DFT results

Calculations on a surface Rh atom (bonded to H and 9 Rh, and to C of the adsorbate; 0.1 Å above the adsorbate-free surface's top heavy atom) beside reacted ZnEt2 (split into C2H5Zn (on Rh) and C2H5 (on Rh)) on clean Rh(111) (coverage 1.01 per nm²) with r2SCAN+rVV10 (remark: other products may be lower) yield a d_Rh-H of 1.87 Å, a shortest Rh–Rh bond length of 2.65 Å, a maximum bond distance r_max(Rh–Rh) of 2.74 Å and a substrate–adsorbate bond distance d(Rh–C) of 2.35 Å.